GaAlSb2 in P-4m2 by PW91 => calculated smallest direct gap 0.660 eV
tetragonal PbTiO3 in P4mm by DFT (r2SCAN) => calculated smallest direct gap 3.180 eV